Calculated properties

Formula, Symmetry, System, Theory, Remark, Result
AgMnVO4, Pnma, -, r²SCAN+U, -, bulk modulus 104 GPa
monoclinic Hf5N5Zr, No. 12, O interstitial (O(i)), DFT-r2SCAN, with one N atom pushed out of its site, ΔV on adding one O atom 0.3 Å^3
Ba2TaN3, C2/c, -, DFT-r2SCAN, -, G-modulus 31 GPa; Young's modulus 81 GPa
Ti2GaSb3, P-4m2, (111) surface, DFT-r2SCAN, -, surface energy γ 0.93 J/m2